Within LAK, Rb2LiAlH6 (space group Fm-3m) is found to have a hole mass (harmonic mean over directions) of 0.754 m_e and a median energy of the optical transitions of 7.441 eV.

Na2ZnSnSe4 (space group I-42m) was studied in GGA-PBEsol (remark: doubtful), where its mean electron mass equals 0.18 m_e.

Within GGA-PBEsol, WMo3N4 (space group No. 12) (+1% uniaxial strain along [001]) is found to have a density of states within about 0.2 eV of the Fermi level of 0.440 states/eV per atom, an energy relative to the unstrained cell of 1.510 meV/atom and a uniaxial stress, positive in tension of 5.098 GPa.

TiNiAl3 (space group No. 156) (on the lattice of TiAgAl3) was studied in r²SCAN, where its density of states within about 0.2 eV of the Fermi level equals 0.719 states/eV per atom.

Within GGA-PBEsol, Fe8MnNi (space group P3m1) is found to have a net moment of 0.08 μB/atom.

B20 CoSi was studied in r²SCAN, where its volume equals 10.5 Å³/atom.

Within GGA-PBEsol, Si4CSn3 (space group No. 25) (+2% biaxial strain in the (001) plane) is found to have a density of states within about 0.2 eV of the Fermi level of 0.214 states/eV per atom, an energy relative to the unstrained cell of 5.147 meV/atom and a mean in-plane stress, positive in tension of 1.892 GPa.

CH6F6N3As (space group No. 166) was studied in PET-OMat-S+D3(BJ) (machine-learned potential) (remark: without LO-TO splitting), where its top optical phonon equals 3605 cm-1.

PdAu6Sn (space group No. 139) was studied in HSE06 (remark: without LO-TO splitting), where its top optical phonon equals 143 cm-1.

Within vdW-DF3-opt1, Sn3Ga (space group No. 221) (remark: doubtful) is found to have a mean Fermi velocity of 8.778 10⁵ m/s.

C7H5NO5 (space group P-1) (-0.8% biaxial strain in the (100) plane) was studied in r²SCAN+D3(BJ), where its hole mass (harmonic mean over directions) equals 3.320 m_e.

Within r²SCAN, Ir7RhNi2 (space group No. 156) (+1.5% uniaxial strain along [0001]) is found to have a lattice constant a of 2.698 Å, a lattice constant c of 21.64 Å, a density of 19.05 g/cm³, a mean distance to the nearest neighbour of 2.637 Å, a shortest distance from Ni to its first shell of neighbours of 2.568 Å and a longest distance from Ni to its first shell of neighbours of 2.698 Å.

Sn6S2PoTe3 (space group No. 12) (+1.5% uniaxial strain along [010]) was studied in r²SCAN, where its lattice constant a equals 7.534 Å, its lattice constant b equals 13.68 Å, its lattice constant c equals 7.596 Å, its density equals 6.200 g/cm³, its mean distance to the nearest neighbour equals 2.928 Å and its shortest distance from Po to its first shell of neighbours equals 3.191 Å.

Within GGA-PBEsol, Ni5GaP (space group No. 123) is found to have an energy of formation of -0.50 eV/atom.

Within EAM (force field), Pd4Ag (space group No. 166) (+2% uniaxial strain along [11-20], other dimensions held) is found to have an energy relative to the unstrained cell of 4.163 meV/atom and a uniaxial stress, positive in tension of 4.187 GPa.

InGa5P3As3 (space group No. 25) was studied in r²SCAN, where its hole mass (harmonic mean over directions) equals 0.173 m_e, its shear modulus (Hill average) equals 48.01 GPa, its Young's modulus (Hill average) equals 119.4 GPa, its Poisson's ratio (Hill average) equals 0.244 and its Vickers hardness (empirical estimate) equals 7.250 GPa.

In2Sn7 (space group P-31m) was studied in MACE-MPA-0 (machine-learned potential), where its energy of formation equals 0.03 eV/atom.

Within HSE06, Cs3TaS4 (space group No. 121) is found to have a mean electron mass of 0.85 m_e.

Within SCAN+rVV10, Pb2CdH6 (space group No. 139) is found to have a density of states within about 0.2 eV of the Fermi level of 0.081 states/eV per atom.

Within LDA, Mg2Cd2HgTe5 (space group No. 8) (-1% biaxial strain in the (001) plane) is found to have a hole mass (harmonic mean over directions) of 0.209 m_e.

Within r²SCAN+rVV10, SnSb4Te7 (space group No. 164) (remark: doubtful: the gap is so narrow that the bands may be inverted) is found to have a mean electron mass of 0.14 m_e.

LaY4LuO9 (space group Cm) was studied in GGA-PBEsol, where its volume equals 13.8 Å³/atom.

Within PBEsol+SOC, NiPt2Cu3 (space group No. 47) is found to have a density of states within about 0.2 eV of the Fermi level of 0.875 states/eV per atom, a largest spin moment on one atom of 0.548 μB and a largest orbital moment on one atom, in size of 0.058 μB.

Within r²SCAN, Pb8Cd2SeS5Te4 (space group Cm) is found to have an energy of formation of -0.58 eV/atom.

Within PET-OMat-S (machine-learned potential), Ca2VInAl2S8 (space group No. 111) is found to have a shear modulus (Hill average) of 16.04 GPa, a Young's modulus (Hill average) of 41.86 GPa, an elastic constant C11 of 51.15 GPa, an elastic constant C12 of 26.18 GPa, an elastic constant C13 of 17.26 GPa and an elastic constant C33 of 108.4 GPa.

Within optB88-vdW, TiVCu (space group No. 65) (remark: doubtful: it includes the strain energy of another functional's geometry) is found to have an energy of formation of 0.01 eV/atom.

Within GGA-PBEsol, CsCl-type RuSi (space group Pm-3m) is found to have a transverse speed of sound in a polycrystal of 3.687 km/s and an elastic Debye temperature of 530.9 K.

Within SevenNet-0 (machine-learned potential), BaHSI (space group No. 186) is found to have a lowest optical phonon at the zone centre (negative if imaginary) of 15.38 cm⁻¹.

Within LDA (VWN), ZnPd2Ag (space group No. 225) is found to have a density of states within about 0.2 eV of the Fermi level of 0.201 states/eV per atom and a mean Fermi velocity of 9.028 10⁵ m/s.

ZrNb6Au (space group No. 38) (on the lattice of TaNb6Au) was studied in GGA-PBEsol, where its density of states within about 0.2 eV of the Fermi level equals 0.873 states/eV per atom.

Within HSE06, Mo4Rh8Co3Ru (space group No. 8) is found to have a density of states within about 0.4 eV of the Fermi level of 0.403 states/eV per atom, a spin polarisation near the Fermi level of 6.43 % and a largest spin moment on one atom of 2.234 μB.

Within r²SCAN, Cu2GeS3 (space group No. 44) (+3% biaxial strain in the (100) plane) is found to have a volume of 18.9 Å³/atom.